First-principles data

Within SG4, HfTiTe$_{6}$ [P1, no. 1] is found to have a density of states N(E) averaged over approximately E$_{F}$ ± 0.4 eV of 0.392 states/eV per atom. Within r²SCAN, P substituting for Se (site 4 of 4) in VMo2NbSe8 [P-6m2] (1 in 24) (remark: doubtful) is found to have a density of states N(E) averaged over approximately E$_{F}$ ± 0.4 eV of 0.246 states/eV per atom, a spin polarisation of the electronic states near the Fermi level of 7.40 % and a net spin magnetic moment per cell of 5.058 Bohr magnetons.